Computed values

GGA-PBEsol predicts that a molybdenum atom occupying a hafnium lattice site (Mo_Hf) (site 1 of 3) in Hf5Zn [#65] (1/30 substitution) has a DOS within ~0.4 eV of E_F of 1.000 states/eV per atom. GGA-PBEsol predicts that Ti6Ta2Mo [#147] has a DOS within ~0.2 eV of E_F of 1.115 states/eV per atom, a VRH shear modulus G of 42.35 GPa, an E_VRH of 115.6 GPa, a C11 of 203.8 GPa, a C12 of 124.7 GPa and a C13 of 91.96 GPa.